When BaO6SbScSr (space group Cm) is calculated with SevenNet-l3i5 (machine-learned potential) (remark: doubtful: the cell and its end members may not have kept one structure), the E_mix (ref. Sr2ScSbO6 and Ba2ScSbO6, both C2/m) is 11.30 meV/atom.